First-principles data

Task: estimate the rev-vdW-DF2 result for the reaction Al(Me-amd)(CH3)2* → Al(CH3)2* + Me-amd* on Al-terminated θ-CuAl2(001) (Me-amd: N,N'-dimethylacetamidinate) (remark: this method missed its lab check).
Answer: activation barrier from the adsorbed reactant 0.58 eV and energy of the transition state relative to the gas-phase reactant -1.19 eV

Task: estimate the r2SCAN result for an O atom (bonded to 3 In and 1 Zn; 3.85 Å from the defect) at an O vacancy holding one H (charge -1; as H on metal; the missing O was bonded to 1 In and 2 Ga; nearest metals Zn at 1.7 Å, In at 1.8 Å, In at 2.3 Å, In at 2.4 Å and Ga at 3.5 Å) in amorphous oxide with a metal composition of In:Ga:Zn = 4:1:1 (remark: not checked against measurements; a learned potential made the glass; metals trap two of the electrons, and in HSE06 such forms are almost never as stable as charge +1; without the cell's charged background, about 0.2 eV higher per unit of positive charge; with the core hole its sign may differ).
Answer: initial-state O 1s binding-energy shift (relative to its element's mean in the defect-free film) 0.07 eV and initial-state O 1s binding-energy shift (relative to the same atom without the defect) -0.12 eV

Q: What does PBEsol on r2SCAN geometries give for V interstitial in a-SiO₂ (mean over the most stable site of each cell) (remark: not checked against measurements; a learned potential made the glass)?
A: The transition level above valence band (+3/+2) is 0.19 eV, the transition level above valence band (+2/+1) is 2.72 eV and the transition level above valence band (+1/0) is 3.23 eV.

Task: estimate the HSE06 on r2SCAN+rVV10 geometries result for polar orthorhombic (Pca21) Hf₀.₅Zr₀.₅O₂ with In on 12.5% of the cation sites and Nb on 12.5% of the cation sites (fully relaxed, one Hf₁₂Zr₁₂In₄Nb₄O₆₄ SQS, uniform switching through the tetragonal P4_2/nmc structure).
Answer: calculated band gap (at the transition state) 4.67 eV